Relaxed structures from a DFT study of Mg on Ga's site next to Mg on Ga's site in GaP (F-43m)

They can include metastable forms, forms that only their symmetry keeps from distorting, and reference structures, such as a clean host or a free molecule. Many lattices were held, and may come from another functional. Learned potentials proposed many of the starting structures, and made any amorphous part.

A supercell with the defect (106 Ga, 2 Mg and 108 P atoms, charge -1, net moment 1 μB), relaxed in HSE06:
216
Lattice="0 0 16.3558 0 16.3559 0 -16.3559 0 0" pbc="T T T"
Ga -10.886 0.024 0.008
Ga -5.44 0.001 0.011
Ga -13.597 2.741 0.007
Ga -8.171 2.733 0.006
Ga -10.897 5.471 0.02
Ga -5.445 5.45 0.004
Ga -13.629 8.175 0.002
Ga -8.17 8.178 0.008
Ga -2.723 8.178 0.001
Ga -10.898 10.884 0.016
Ga -5.45 10.908 0.002
Ga 0 10.904 0
Ga -13.637 13.616 0.009
P -14.983 1.363 1.35
P -9.516 1.365 1.384
P -4.08 1.365 1.368
P -12.262 4.112 1.386
P -6.807 4.093 1.371
P -1.359 4.088 1.36
P -14.995 6.814 1.363
P -9.532 6.826 1.38
P -4.085 6.816 1.366
P -12.268 9.531 1.374
P -6.81 9.545 1.368
P -1.364 9.541 1.364
P -14.992 12.249 1.378
P -9.538 12.266 1.366
P -4.087 12.269 1.364
P -12.262 14.994 1.356
P -6.812 14.991 1.366
P -1.364 14.992 1.364
Ga -13.626 -0.001 2.719
Ga -8.167 0.001 2.738
Ga -2.726 0.001 2.726
Ga -16.35 2.719 2.715
Ga -10.9 2.727 2.728
Ga -5.448 2.726 2.729
Ga -2.723 5.449 2.723
Ga -13.63 5.461 2.735
Ga -8.174 5.45 2.733
Ga -10.901 8.179 2.733
Ga -5.45 8.178 2.728
Ga -0.001 8.177 2.724
Ga -13.629 10.897 2.735
Ga -8.176 10.907 2.728
Ga -2.725 10.906 2.725
Ga -16.353 13.631 2.723
Ga -10.906 13.634 2.723
Ga -5.452 13.63 2.725
P -12.267 1.362 4.089
P -6.81 1.365 4.098
P -1.368 1.365 4.081
P -14.996 4.088 4.084
P -9.537 4.089 4.094
P -4.089 4.092 4.089
P -12.266 6.825 4.089
P -6.812 6.816 4.093
P -1.365 6.816 4.086
P -14.998 9.539 4.09
P -9.536 9.54 4.088
P -4.089 9.543 4.089
P -12.267 12.267 4.089
P -6.814 12.268 4.091
P -1.364 12.268 4.087
P -14.992 14.993 4.086
P -9.541 14.993 4.092
P -4.089 14.99 4.089
Ga -0.011 0.001 5.44
Ga -2.729 2.726 5.449
Ga -0.004 5.449 5.446
Ga -10.904 5.461 5.443
Ga -13.634 8.178 5.446
Ga -10.905 10.897 5.444
Ga -0.002 10.907 5.45
Ga -10.907 -0.001 5.459
Ga -5.452 0.001 5.452
Ga -13.633 2.726 5.45
Ga -8.184 2.72 5.462
Ga -5.455 5.449 5.455
Ga -8.177 8.177 5.455
Ga -2.728 8.178 5.45
Ga -5.453 10.906 5.453
Ga -13.628 13.634 5.455
Ga -8.181 13.63 5.454
Ga -2.726 13.63 5.452
P -15.017 1.365 6.794
P -9.55 1.363 6.827
P -4.098 1.365 6.81
P -12.271 4.111 6.793
P -6.819 4.088 6.819
P -1.371 4.092 6.807
P -15.002 6.824 6.799
P -9.539 6.813 6.815
P -4.092 6.816 6.813
P -12.266 9.53 6.804
P -6.814 9.541 6.814
P -1.368 9.544 6.81
P -9.541 12.249 6.8
P -14.996 12.265 6.812
P -4.091 12.268 6.814
P -12.272 14.994 6.822
P -6.814 14.992 6.813
P -1.366 14.991 6.812
Ga -13.647 0.024 8.17
Ga -2.738 0.001 8.168
Ga -10.937 2.74 8.172
Ga -5.463 2.72 8.184
Ga -0.006 2.732 8.173
Ga -8.186 5.445 8.186
Ga -2.732 5.449 8.174
Ga -13.636 5.469 8.159
Ga -10.905 8.174 8.177
Ga -5.455 8.177 8.178
Ga -0.008 8.176 8.17
Ga -13.636 10.883 8.162
Ga -8.178 10.904 8.178
Ga -2.728 10.907 8.176
Ga -16.352 13.635 8.182
Ga -10.896 13.616 8.168
Ga -5.455 13.63 8.181
Ga -8.192 16.342 8.191
P -12.346 1.432 9.487
P -1.384 1.364 9.517
P -15.024 4.143 9.51
P -9.545 4.082 9.545
P -4.094 4.088 9.538
P -12.267 6.813 9.538
P -6.815 6.813 9.539
P -1.379 6.824 9.532
P -15 9.53 9.534
P -9.538 9.535 9.538
P -4.088 9.539 9.536
P -12.267 12.23 9.511
P -6.8 12.249 9.541
P -1.366 12.265 9.538
P -9.518 14.924 9.517
P -14.991 14.99 9.543
P -4.092 14.993 9.541
P -6.828 1.363 9.55
Ga -5.46 -0.001 10.908
Ga -0.007 0.024 10.887
Mg -10.926 0.051 10.927
Ga -8.173 2.74 10.937
Ga -2.727 2.727 10.901
Ga -13.675 2.774 10.859
Ga -10.909 5.443 10.909
Ga -5.443 5.461 10.904
Ga -0.019 5.469 10.898
Ga -13.633 8.173 10.901
Ga -8.177 8.174 10.905
Ga -2.732 8.179 10.9
Ga -10.903 10.897 10.903
Ga -5.444 10.896 10.905
Ga -0.016 10.884 10.897
Ga -13.648 13.566 10.883
Ga -8.169 13.617 10.896
Ga -2.723 13.634 10.906
P -15.048 1.433 12.188
P -9.488 1.433 12.347
P -4.089 1.362 12.267
P -12.267 4.081 12.268
P -6.793 4.112 12.272
P -1.385 4.112 12.263
P -14.996 6.814 12.267
P -9.538 6.814 12.267
P -4.089 6.825 12.267
P -12.267 9.534 12.267
P -6.804 9.531 12.266
P -1.373 9.53 12.268
P -15.022 12.23 12.266
P -9.512 12.23 12.266
P -4.089 12.267 12.267
P -12.27 14.788 12.269
P -6.823 14.994 12.272
P -1.356 14.994 12.261
Ga -8.17 0.024 13.648
Ga -2.718 -0.001 13.627
Mg -13.607 0.054 13.608
Ga -5.45 2.727 13.634
Ga -0.006 2.741 13.597
Ga -13.624 5.443 13.625
Ga -8.158 5.471 13.637
Ga -2.735 5.461 13.629
Ga -10.901 8.173 13.633
Ga -5.446 8.18 13.633
Ga -0.001 8.174 13.629
Ga -13.63 10.897 13.63
Ga -8.162 10.884 13.635
Ga -2.734 10.897 13.629
Ga -10.884 13.566 13.648
Ga -5.455 13.634 13.627
Ga -0.009 13.617 13.637
Ga -10.858 2.777 13.677
P -12.187 1.435 15.048
P -6.793 1.365 15.017
P -1.351 1.363 14.984
P -14.989 4.083 14.99
P -9.509 4.145 15.025
P -4.084 4.089 14.997
P -12.267 6.814 14.996
P -6.799 6.826 15.002
P -1.363 6.814 14.995
P -14.996 9.536 14.996
P -9.534 9.531 15
P -4.09 9.54 14.998
P -12.267 12.23 15.021
P -1.378 12.249 14.992
P -6.812 12.266 14.995
P -15.017 14.924 15.016
P -9.543 14.99 14.991
P -4.086 14.993 14.992
Ga -2.715 2.72 16.35
Ga -16.348 5.446 16.348
Ga -16.342 16.343 16.342
Ga -8.182 13.635 16.351
Ga -2.724 13.631 16.352
